{"compound": "thermal ALD of Ru on Ru(0001) from Ru(chd)(CO)3, then HCOOH", "system": "doses: 10 Pa for 2 s then 100 Pa for 10 s, with 5 s purges, chd: 1,3-cyclohexadiene", "method": "a mean-field microkinetic model on r²SCAN+rVV10//rev-vdW-DF2 (worse than guessing on published processes)", "remark": "this model missed its lab check; the model has no sink for the precursor's carbon, so any that stays limits growth; unlimited, CVD-like growth from an endless supply of gas", "net Ru gain per ALD cycle at a substrate temperature of 100 °C [atoms/nm²]": 0.30}